Calculated properties

[r²SCAN] RhCu2 (space group #8): electrons per atom (filled shells, Rh 4d) = 8.4, band centre from the Fermi level (filled shells, Rh 4d) = -2.63 eV, electrons per atom (filled shells, Cu 3d) = 9.8, band centre from the Fermi level (filled shells, Cu 3d) = -2.62 eV
[r²SCAN] Ag2Zn3Ga8 (space group #65): electrons per atom (filled shells, Ga 4p) = 2.2, band centre from the Fermi level (filled shells, Ga 4p) = -3.86 eV